DFT results

[GGA-PBEsol] Sc4SnGeS2 in P2/c, no. 13, SL with (m, n) = (2, 2): average distance from Ge to its 6 nearest neighbors = 2.784 Å, average distance from Sn to its 6 nearest neighbors = 2.879 Å
[r²SCAN] Sr2Ni4GaGe in P21/m, 2 + 2 superlattice: average distance from Ge to its 6 nearest neighbors = 2.388 Å, average distance from Ga to its 6 nearest neighbors = 2.405 Å